DFT results

r²SCAN+rVV10 run on BiSe2 (space group C2/m) finished: calculated energy band gap of an isolated layer = 1.12 eV, calculated minimum vertical band gap of the free-standing layer = 1.44 eV, calculated monolayer band gap with spin-orbit coupling = 0.78 eV